First-principles data

hybrid DFT (HSE06) gives TiB (space group Pnma) a lowest optical phonon frequency at Γ (imaginary shown as negative) of 266.0 cm-1.
TASK gives CsRbZnS (space group F-43m) a harmonic average of the effective mass of holes over crystal directions of 1.245 m₀.